FePtPdCu in F-43m | PBEsol+DMFT | largest paramagnetic-state d-shell local moment at long times: 2.963 μB | instantaneous d-shell moment (maximum over sites): 3.082 μB
Mn2CuCoSe4 in P-42m | PBEsol+DMFT | largest paramagnetic-state d-shell local moment at long times: 3.652 μB | instantaneous d-shell moment (maximum over sites): 3.822 μB
ScPtCoCu in Pmmm | PBEsol+DMFT | largest paramagnetic-state d-shell local moment at long times: 0.611 μB | instantaneous d-shell moment (maximum over sites): 1.462 μB | effective mass enhancement: 1.846
Fe2CoNiGe8 in Immm | PBEsol+DMFT | largest paramagnetic-state d-shell local moment at long times: 0.471 μB | instantaneous d-shell moment (maximum over sites): 1.687 μB | effective mass enhancement: 1.559
V2FePt5 in P-4m2 | PBEsol+DMFT | largest paramagnetic-state d-shell local moment at long times: 1.861 μB | instantaneous d-shell moment (maximum over sites): 2.414 μB | effective mass enhancement: 2.204
L12 Fe3Ga in Pm-3m, +0.75% uniaxial strain along [111] | PBEsol+DMFT | largest paramagnetic-state d-shell local moment at long times: 1.664 μB | instantaneous d-shell moment (maximum over sites): 2.264 μB | effective mass enhancement: 4.339
ferberite (FeWO4) in P2/c, +2.25% biaxial strain in the (001) plane | PBEsol+DMFT | largest paramagnetic-state d-shell local moment at long times: 3.812 μB | instantaneous d-shell moment (maximum over sites): 3.840 μB
InRuO3 in Pnma, on the lattice of YRuO3 | PBEsol+DMFT | largest paramagnetic-state d-shell local moment at long times: 0.849 μB | instantaneous d-shell moment (maximum over sites): 1.397 μB | effective mass enhancement: 3.277
CaMoO3 in I4/mcm | PBEsol+DMFT | largest paramagnetic-state d-shell local moment at long times: 0.620 μB | instantaneous d-shell moment (maximum over sites): 1.794 μB | effective mass enhancement: 1.630
Ni9ZnSb2 in I4/mmm, I4/mmm order with 67% unlike pairs | PBEsol+DMFT | largest paramagnetic-state d-shell local moment at long times: 0.146 μB | instantaneous d-shell moment (maximum over sites): 0.985 μB | effective mass enhancement: 1.644
Ti5SnGa2O2 in Amm2 | PBEsol+DMFT | largest paramagnetic-state d-shell local moment at long times: 0.183 μB | instantaneous d-shell moment (maximum over sites): 1.613 μB | effective mass enhancement: 1.235
W2Mo2S5Te3 in P3m1 | PBEsol+DMFT | largest paramagnetic-state d-shell local moment at long times: 0.062 μB | instantaneous d-shell moment (maximum over sites): 1.759 μB
Nb2RuIrO8 in Imm2 | PBEsol+DMFT | largest paramagnetic-state d-shell local moment at long times: 0.805 μB | instantaneous d-shell moment (maximum over sites): 1.420 μB
Mo2Ni3Au3 in Pmmn | PBEsol+DMFT | largest paramagnetic-state d-shell local moment at long times: 0.794 μB | instantaneous d-shell moment (maximum over sites): 2.011 μB | effective mass enhancement: 1.451
V4IrNi3 in R-3m, at 6 GPa | PBEsol+DMFT | largest paramagnetic-state d-shell local moment at long times: 0.683 μB | instantaneous d-shell moment (maximum over sites): 2.032 μB | effective mass enhancement: 1.546
Co2Ag2Ru in I4mm | PBEsol+DMFT | largest paramagnetic-state d-shell local moment at long times: 1.333 μB | instantaneous d-shell moment (maximum over sites): 1.757 μB | effective mass enhancement: 3.126
Fe5B2Si in I4/mcm | PBEsol+DMFT | largest paramagnetic-state d-shell local moment at long times: 0.922 μB | instantaneous d-shell moment (maximum over sites): 1.931 μB | effective mass enhancement: 2.258
CoNiC2 in Pm | PBEsol+DMFT | largest paramagnetic-state d-shell local moment at long times: 0.340 μB | instantaneous d-shell moment (maximum over sites): 1.461 μB | effective mass enhancement: 1.573
Pd2AgSb in P4/mmm | PBEsol+DMFT | largest paramagnetic-state d-shell local moment at long times: 0.000 μB | instantaneous d-shell moment (maximum over sites): 0.642 μB | effective mass enhancement: 1.015
Ba2LaRuO6 in R-3, +1% uniaxial strain along [0001] | PBEsol+DMFT | largest paramagnetic-state d-shell local moment at long times: 2.396 μB | instantaneous d-shell moment (maximum over sites): 2.707 μB
TiCoCu4 in F-43m | PBEsol+DMFT | largest paramagnetic-state d-shell local moment at long times: 0.646 μB | instantaneous d-shell moment (maximum over sites): 1.676 μB | effective mass enhancement: 1.588
2H-CuAlO2, +1.5% biaxial strain in the (10-10) plane, other dimensions held | PBEsol+DMFT | largest paramagnetic-state d-shell local moment at long times: 0.000 μB | instantaneous d-shell moment (maximum over sites): 0.353 μB
TaTcIrAl in P-43m | PBEsol+DMFT | largest paramagnetic-state d-shell local moment at long times: 0.000 μB | instantaneous d-shell moment (maximum over sites): 1.592 μB | effective mass enhancement: 1.029
LaRhNiSnSb in P4/nmm | PBEsol+DMFT | largest paramagnetic-state d-shell local moment at long times: 0.141 μB | instantaneous d-shell moment (maximum over sites): 1.173 μB | effective mass enhancement: 1.139